First-principles data

1. Rh7Ti (Fm-3m): r2SCAN+rVV10 formation energy per atom -0.36 eV per atom